Nb₁₄SbTa (space group P4/mmm, No. 123), neutral missing Nb atom (site 1 of 5), pure-element reservoirs, 32-atom supercell; r2SCAN meta-GGA; defect formation energy: 2.80 eV
Ba2GeO2S2 (space group P21/m); DFT (PBEsol); calculated band gap: 2.65 eV
Cd₃S₃Te₂Zn₂ (space group Cm, No. 8), Al atom occupying a Cd lattice site (site 2 of 3), 1 in every 9 substituted; r2SCAN+D3(BJ)-ATM (remark: doubtful); substitution energy: 0.69 eV
Co₃IrRu, film with its surfaces parallel to the (010) planes, thickness t ≈ 7 Å (ordered-cell indices); DFT (PBEsol); net moment: 0.70 μB per atom
MnP-type ZrTe (space group Pnma), (110) surface, 10.0 Å film; WC; work function: 3.91 eV
Ti2AlN (space group P63/mmc), (10-10) surface, 5.1 Å film; DFT (PBEsol); work function: 4.17 eV
CCrNW (space group P3m1, No. 156); r2SCAN meta-GGA; density of states within about 0.4 eV of the Fermi level: 0.522 states/eV per atom
In8Te2Se3S3, neutral Se-on-In antisite (site 7 of 8) in a sheet, 32-atom cell; DFT (PBEsol) (remark: doubtful: the cell, or its vacuum, may be too small for this result); electron affinity: 4.73 eV
AlN₅Sc₂Y₂ (space group C2/m, No. 12), (100)-oriented surface, 9.4 Å thick film; DFT (PBEsol); surface energy: 2.92 J/m²
AlPt₅Zn₂ (space group Pbam, No. 55), Au atom occupying a Pt lattice site (next to 1 Al, 7 Pt and 4 Zn), 1 in every 20 substituted; HSE06 hybrid DFT; substitution energy: 0.46 eV
Cd3Zn3S4Te2 (space group P3m1), neutral Te-on-S antisite (site 2 of 4), 36-atom cell, from the pure elements; r2SCAN+rVV10; defect formation energy: 1.07 eV
MoVC2 (space group P-3m1), (10-10) surface, 12.4 Å film; DFT-LDA; surface energy: 2.39 J/m²
AlInZr₂ (space group I-4m2, No. 119), Cd atom occupying an In lattice site, 11.1% Cd-doped; MN15-L; density of states within about 0.4 eV of the Fermi level: 0.629 states/eV per atom
AuPSr (space group Immm, No. 71), (100)-oriented surface, 8.6 Å thick film; r2SCAN+SOC; electron affinity: 3.24 eV
cryolite-type F₆Na₃Ni, O atom occupying a F lattice site (site 2 of 3), 1 in every 24 substituted; DFT (PBEsol); substitution energy: 2.91 eV
CdMgSe₃Zn (space group P3m1, No. 156), As atom occupying a Se lattice site (next to 1 Cd and 3 Mg), 1 in every 12 substituted; r2SCAN meta-GGA; lattice constant a: 4.161 Å; lattice constant c: 10.38 Å; mean distance from the doped site to its 4 nearest neighbours: 2.580 Å; change in volume per atom: 0.147 %
Ba₅Bi₂O₂ (space group P4/mmm, No. 123), neutral missing Ba atom (13-fold site), pure-element reservoirs, 36-atom supercell; MACE-MPA-0+D3(BJ) (machine-learned potential); defect formation energy: 2.18 eV
Fe4ZnGa (space group C2/m), (100) surface, 10.5 Å film; HSE06 hybrid DFT (remark: doubtful: it includes the strain energy of another functional's geometry); surface energy: 1.96 J/m²
Li₂O₃Si (space group Cmc2₁, No. 36), (110)-oriented surface, 9.3 Å thick film; PBEsol+D3(BJ); ionization potential: 5.65 eV
InO₃Ta (space group C2/m, No. 12), (010)-oriented surface, 8.3 Å thick film; DFT-LDA; electron affinity: 3.15 eV
C15 TiCo2 (space group Fd-3m), Sn substituting for Co, 1 in 16; r2SCAN-L; density of states within about 0.4 eV of the Fermi level: 1.411 states/eV per atom
Nb3In (space group P4/mmm), Sn substituting for In, 1 in 8; r2SCAN+SOC; substitution energy: -0.24 eV
Ge₆Ir₇Sc₄ (space group Im-3m, No. 229), Ag atom occupying an Ir lattice site (6-fold site), 7.14% Ag-doped; DFT-LDA; density of states within about 0.4 eV of the Fermi level: 0.413 states/eV per atom
As₂Bi₃Ca₃PSSe₂ (space group P1, No. 1); r2SCAN meta-GGA; mean electron mass: 0.92 electron masses
GeInPd₄Pt (space group P4/mmm, No. 123); r2SCAN+rVV10; density of states within about 0.4 eV of the Fermi level: 0.436 states/eV per atom
rhombohedral CNi₃, Al atom occupying a Ni lattice site, 16.7% Al-doped; OFR2; density of states within about 0.4 eV of the Fermi level: 0.387 states/eV per atom
AlCuTi (space group I4mm, No. 107), Zn atom occupying a Cu lattice site, 1 in every 9 substituted; r2SCAN+rVV10; density of states within about 0.4 eV of the Fermi level: 0.622 states/eV per atom
CGe₄ (space group P-1, No. 2), As atom occupying a Ge lattice site (site 4 of 4), 1 in every 24 substituted; HSE06 hybrid DFT; substitution energy: 0.28 eV
Sn₂Sr₃Zn₂ (space group Immm, No. 71), (100)-oriented surface, 11.4 Å thick film; r2SCAN meta-GGA; surface energy: 0.85 J/m²
CoMo₂RuTa₄ (space group R-3m, No. 166), Ti atom occupying a Mo lattice site, 1 in every 8 substituted; HSEsol; density of states within about 0.4 eV of the Fermi level: 0.317 states/eV per atom; spin polarisation near the Fermi level: 10.90 %; net spin moment of the cell: 8.464 μB; largest spin moment on one atom: 1.879 μB
Ta2TiW3Mo10 (space group Pmmm); MACE-MPA-0 (machine-learned potential); bulk modulus: 302 GPa
Rb2HgSnTe4 (space group I-42m), Cs substituting for Rb, 1 in 8; DFT (PBEsol); lattice constant a: 8.791 Å; lattice constant c: 7.386 Å; mean distance from the doped site to its 10 nearest neighbours: 3.756 Å; change in volume per atom: 1.077 %